Simulation summary

a-InGaZnO4 obtained at a quenching rate of 270 K ps⁻¹, Ga atom (bonded to 4 O; 3.99 Å from the defect) at an O vacancy (charge 0; the missing O was bonded to 2 In and 2 Zn; nearest metals Zn at 1.7 Å, In at 1.9 Å, In at 2.1 Å, Zn at 2.6 Å and Zn at 3.2 Å) / LAK on r²SCAN geometries (remark: such values missed their lab check; a learned potential made the glass) / ⁷¹Ga quadrupole coupling constant (C_Q) 14.1 MHz
amorphous In-Ga oxide (In:Ga = 1:1), Ga atom (bonded to 4 O at 1.81 to 1.85 Å), defect-free, quenched sample 4 / r²SCAN with semicore states (remark: such values missed their lab check; a learned potential made the glass) / ⁷¹Ga quadrupole coupling constant (C_Q) 13.7 MHz
Ga2O3 in the amorphous state, Ga atom (bonded to 4 O at 1.82 to 1.87 Å) (the 2nd highest in coupling of 3 such), pristine structure from quench run 2 / HSE06 on r²SCAN geometries (remark: such values missed their lab check; a learned potential made the glass) / ⁷¹Ga quadrupole coupling constant (C_Q) -13.7 MHz